formula & system & method & remark & E_f of the added O vs. O2 at 0 K (uncorrected) [eV] \\
\hline
a shorted capacitor of polar (Pca21) Hf0.5Zr0.5O2 (111) between Ru(0001) electrodes & 6 cation planes thick, ordered alloy, hcp Ru strained to fit the film, abrupt single-domain model, polarization counted from cubic fluorite, polarized from bottom to top, with one added O atom just under cation plane 6 from the bottom (by its place in the cubic fluorite), one per 45 Å², neutral cell & LDA on r2SCAN+rVV10 geometries & not checked against measurements; the added atom left the layer that it was put in & -3.44 \\
zero-bias junction of FE Hf0.5Zr0.5O2(001) (Pca2_1) with Ti-terminated TiN(111) on both sides & 8 cation planes thick, ordered alloy, rock-salt TiN strained to fit the film, abrupt single-domain model, polarization counted from cubic fluorite, polarized from bottom to top, with one added O atom between cation planes 7 and 8 from the bottom, one per 79 Å², neutral cell & PBEsol on r2SCAN+rVV10 geometries & not checked against measurements; the added atom left the layer that it was put in; the film became distorted at an interface & -4.35 \\